Simulation summary

[PBEsol at r2SCAN's lattice] zircon-type ZrSiO4, substitutional Y impurity at the Zr site complexed with a substitutional P impurity at the Si site, defect charge 0, point group C2v: mean separation of the defect's phosphorus atom from 4 neighbouring oxygen atoms = 1.547 Å